Calculated properties

At the r2SCAN meta-GGA level, an O atom (bonded to 1 In, 1 Ga and 1 Zn; 3.57 Å from the defect) at interstitial H (charge +1; as a hydroxyl; nearest metals In at 2.5 Å, Zn at 2.5 Å, Zn at 2.8 Å, In at 2.9 Å and In at 3.0 Å) in non-crystalline In–Ga–Zn oxide with [In]:[Ga]:[Zn] = 3:2:1 (remark: such values missed their lab check; a learned potential made the glass) shows a C_Q (e²qQ/h) of ¹⁷O of 5.76 MHz and an asymmetry parameter of the nuclear quadrupole interaction of 0.12.
At the LAK on r²SCAN geometries level, an O atom (bonded to 2 Ga and 1 Zn; 3.28 Å from the defect) at an O vacancy holding one H (charge -1; as H on metal; the missing O was bonded to 2 In, 1 Ga and 1 Zn; nearest metals Zn at 2.0 Å, In at 2.2 Å, In at 2.3 Å, Ga at 2.5 Å and Ga at 3.3 Å) in amorphous In-Ga-Zn oxide (In:Ga:Zn = 4:1:1) (remark: such values missed their lab check; a learned potential made the glass; it may ionize in a larger cell; metals trap two of the electrons, and in HSE06 such forms are almost never as stable as charge +1) shows a C_Q (e²qQ/h) of ¹⁷O of 4.73 MHz.
According to r2SCAN meta-GGA, an O atom (bonded to 2 Ga and 2 Zn; to 2 Ga and 1 Zn without the defect; 2.74 Å from the defect) at interstitial H (charge -1; as a hydroxyl; nearest metals Ga at 2.3 Å, Zn at 2.4 Å, Ga at 2.6 Å, Ga at 3.1 Å and Zn at 3.2 Å) in a-GaZnO (Ga:Zn = 5:1) (remark: such values missed their lab check; a learned potential made the glass; metals trap two of the electrons) has a C_Q (e²qQ/h) of ¹⁷O of 5.06 MHz and an asymmetry parameter of the nuclear quadrupole interaction of 0.53.
According to r2SCAN meta-GGA, an O atom (bonded to 1 In, 1 Ga and 1 Zn; 2.90 Å from the defect) at interstitial H (charge -1; as a hydroxyl; nearest metals Zn at 2.6 Å, In at 2.9 Å, In at 2.9 Å, Ga at 3.0 Å and In at 3.1 Å) in amorphous In-Ga-Zn oxide (In:Ga:Zn = 3:1:1) (remark: such values missed their lab check; a learned potential made the glass; it may ionize in a larger cell; metals trap two of the electrons, and in HSE06 such forms are almost never as stable as charge +1) has a C_Q (e²qQ/h) of ¹⁷O of 3.07 MHz and an asymmetry parameter of the nuclear quadrupole interaction of 0.88.
According to HSE06 on r²SCAN geometries, an O atom (bonded to 2 Ga and 2 Zn; 3.11 Å from the defect) at an O vacancy (charge 0; the missing O was bonded to 2 Ga and 1 Zn; nearest metals Ga at 1.5 Å, Ga at 1.6 Å, Zn at 1.9 Å, Ga at 3.5 Å and Zn at 3.5 Å) in non-crystalline In–Ga–Zn oxide with [In]:[Ga]:[Zn] = 1:3:2 (remark: such values missed their lab check; a learned potential made the glass) has a C_Q (e²qQ/h) of ¹⁷O of 3.20 MHz.
According to r2SCAN meta-GGA, an O atom (bonded to 1 In and 3 Zn; 3.97 Å from the defect) at interstitial H (charge -1; as a hydroxyl; nearest metals Zn at 2.4 Å, Zn at 2.4 Å, In at 2.6 Å, Zn at 2.7 Å and In at 2.9 Å) in amorphous In-Zn oxide (In:Zn = 1:5) (remark: such values missed their lab check; a learned potential made the glass; it may ionize in a larger cell; metals trap two of the electrons, and in HSE06 such forms are almost never as stable as charge +1) has a C_Q (e²qQ/h) of ¹⁷O of 2.27 MHz and an asymmetry parameter of the nuclear quadrupole interaction of 0.50.
At the LAK on r²SCAN geometries level, an O atom (bonded to 1 In and 3 Zn at 1.93 to 2.16 Å) (the higher in coupling of 2 such) in non-crystalline In–Ga–Zn oxide with [In]:[Ga]:[Zn] = 5:1:6 (defect-free, quenched sample 6) (remark: such values missed their lab check; a learned potential made the glass) shows a C_Q (e²qQ/h) of ¹⁷O of 2.33 MHz.
At the r²SCAN with semicore states level, an O atom (bonded to 4 Zn at 1.94 to 2.03 Å) in a-GaZnO (Ga:Zn = 1:5) (defect-free, quenched sample 3) (remark: such values missed their lab check; a learned potential made the glass) shows a C_Q (e²qQ/h) of ¹⁷O of 1.97 MHz.